- dissociation of adsorbed SiH2I2 into SiHI2* and H* on Si-terminated Mo3Si(110) bearing 3.7 PF3 per nm², lateral cell area: 1.35 nm²: optB88-vdW//rev-vdW-DF2 (remark: the same calculation in rev-vdW-DF2 missed its lab check on clean surfaces' barriers; the layer rearranges into a higher form than its reference, and a lower one may exist; an adsorbed state may be short-lived; the saddle is mainly another motion than the bond's breaking) reverse activation barrier from the separately adsorbed products 0.43 eV
- surface reaction N2H4(ads) → 2 NH2(ads) on Ir(211) with 1.6 preadsorbed acetylacetonate ligands per nm², 1.82 nm² cell, acac: acetylacetonate: RPBE//rev-vdW-DF2 (remark: the layer has a lower arrangement that the search missed; the layer rearranges into a higher form than its reference, and a lower one may exist; the search may have missed a lower arrangement of the layer) reverse activation barrier from the separately adsorbed products 2.12 eV
- dissociation of adsorbed N2H4 into 2 adsorbed NH2 on Mo(321) with 2.7 preadsorbed CH2CHCH2 per nm², lateral cell area: 1.11 nm²: RPBE//rev-vdW-DF2 reverse activation barrier from the separately adsorbed products 3.07 eV, energy of the transition state less that on the clean surface, both relative to the gas 0.90 eV
- reaction CH3* → CH2* + H* on Si-terminated CoSi2(111) precovered with 5.4 CH3 per nm², lateral cell area: 1.12 nm²: rev-vdW-DF2 (remark: this method missed its lab check on clean surfaces' barriers; the surface itself rearranges; counts from the reactant's rearranged layer) reverse activation barrier from the separately adsorbed products 0.55 eV, energy of the transition state less that on the clean surface, both relative to the gas 0.04 eV
- HCOOH* → CHOH* + O* on ethylbenzene-precovered Ru(10-15) (1.8 molecules/nm²), 1.69 nm² cell, PhEt: ethylbenzene: rev-vdW-DF2 (remark: this method missed its lab check on clean surfaces' barriers) reverse activation barrier from the separately adsorbed products 1.47 eV